crystal  system  functional  remark  thermochemical threshold energy at 0 K [eV]
gas-phase dissociative ionization e⁻ + SnMe2I → SnMeI⁺ + CH3 + 2 e⁻  -  r²SCAN-D4//ωB97X-D3(BJ)  not checked against measurements  9.43
the gas-phase ion-pair formation e⁻ + SiO(OH)2 → SiO(OH)⁺ + OH⁻ + e⁻  -  CCSD(T)//ωB97X-D3(BJ)  not checked against measurements  12.74
gas-phase dissociative ionization e⁻ + Ru(dmbd) → Ru + dmbd⁺ + 2 e⁻  dmbd: 2,3-dimethylbutadiene  CCSD(T)//ωB97X-D3(BJ)  not checked against measurements; some of this molecule's thresholds have a large triples correction; an atom's spin-orbit lowering may be too small  11.22
fragmentation of gaseous Ti(SH)<sub>2</sub> into Ti(SH) and SH⁻ upon electron capture  -  ωB97M-V//ωB97X-D3(BJ)  not checked against measurements  1.48
gas-phase dissociative ionization e⁻ + SiMe3 → SiMe2 + CH3⁺ + 2 e⁻  -  ωB97M-V//ωB97X-D3(BJ)  not checked against measurements  12.31
Se⁺ + F + 2e⁻ channel of gas-phase SeF electron ionization  -  PBE0-D3(BJ)//ωB97X-D3(BJ)  not checked against measurements  13.11
dissociation of an isolated AuCl<sub>2</sub> molecule into AuCl and Cl⁻ upon capture of a free electron  -  ωB97M-V//ωB97X-D3(BJ)  not checked against measurements  -1.23
the gas-phase ion-pair formation e⁻ + OiPr → MeCHO⁺ + CH3⁻ + e⁻  parent molecule: isopropoxyl radical  r²SCAN-D4//ωB97X-D3(BJ)  not checked against measurements  10.26
gas-phase DEA channel Ir(CO)<sub>3</sub>(NO) + e⁻ → Ir(CO)<sub>3</sub>⁻ + NO  -  ωB97M-V//ωB97X-D3(BJ)  not checked against measurements  -0.70
electron-induced heterolytic cleavage CHF<sub>2</sub>CF<sub>2</sub> → C<sub>2</sub>F<sub>4</sub>⁺ + H⁻ in the gas phase  parent molecule: 1,1,2,2-tetrafluoroethyl radical  r²SCAN-D4//ωB97X-D3(BJ)  not checked against measurements  11.11
gas-phase dissociative ionization e⁻ + SiH(OEt)3 → Si(OEt)3 + H⁺ + 2 e⁻  -  B2GP-PLYP-D3(BJ)//ωB97X-D3(BJ)  not checked against measurements  17.62
gas-phase dissociative electron attachment e⁻ + RhCp(chd) → Rh(chd)⁻ + Cp  chd: 1,3-cyclohexadiene  B2GP-PLYP-D3(BJ)//ωB97X-D3(BJ)  not checked against measurements; spin-contaminated  4.63
gas-phase dissociative ionization e⁻ + ZnPh → Zn⁺ + Ph + 2 e⁻  -  PBE0-D3(BJ)//ωB97X-D3(BJ)  not checked against measurements  10.35
reaction WCl(NH<sub>2</sub>)(g) + e⁻ → W(NH<sub>2</sub>)⁺(g) + Cl(g) + 2e⁻  -  r²SCAN-D4//ωB97X-D3(BJ)  not checked against measurements; a ground state's spin is unsure  11.49
gas-phase dissociative ionization e⁻ + YMe → Y⁺ + CH3 + 2 e⁻  -  CCSD(T)//ωB97X-D3(BJ)  not checked against measurements; a ground state's spin is unsure  8.99
gas-phase ion-pair formation e⁻ + InH3(PMe3) → InH3⁻ + PMe3⁺ + e⁻  -  r²SCAN-D4//ωB97X-D3(BJ)  not checked against measurements  7.78